{"formula": "CO/α-quartz SiO₂(0001), geminal silanol density 9.7 nm⁻²", "case": "molecular adsorbate, areal density 0.70 nm⁻²", "xc": "rev-vdW-DF2//r2SCAN+rVV10", "remark": "the same calculation in r2SCAN+rVV10 missed its lab check", "E_ads (negative for stable adsorption) [eV]": -0.13}
{"formula": "atomic Cl adsorbed on fluorinated monoclinic HfO2(-111), with 18.3 F per nm²", "case": "surface coverage 0.76 /nm²", "xc": "HSE06-D3//r2SCAN+rVV10", "remark": "not checked against measurements; the surface is metastable, as it has a lower form; a bond of the surface opens", "E_ads (negative for stable adsorption) [eV]": -0.38, "adsorption energy using one-half the total energy of free Cl₂ as the zero [eV]": 0.94}
{"formula": "CdMe2 adsorbed on hydroxylated α-Al2O3(0001), with 15.3 bridging OH per nm²", "case": "molecular adsorbate, areal density 0.73 nm⁻²", "xc": "RPBE-D3//r2SCAN+rVV10", "remark": "not checked against measurements", "E_ads (negative for stable adsorption) [eV]": -0.73}
{"formula": "Mo(C₆H₆)₂ on O/Mo(110) at an O precoverage of 9.1 atoms/nm²", "case": "in-plane cell area 1.75 nm²", "xc": "RPBE//rev-vdW-DF2", "remark": "the same calculation in rev-vdW-DF2 missed its lab check on clean surfaces", "adsorption energy (negative values indicate binding) [eV]": 0.23, "adsorption energy relative to that on the clean surface (positive = destabilized) [eV]": 0.40}
{"formula": "MoO₂Cl₂ on a Si(100)-(2×1) slab whose dimers each hold one OH and one H, with all OH on the same side of the row", "case": "molecular adsorbate, areal density 0.85 nm⁻²", "xc": "r2SCAN+rVV10", "remark": "not checked against measurements; at best metastable, as a reacted form is lower in r2SCAN+rVV10", "E_ads (negative for stable adsorption) [eV]": -0.95}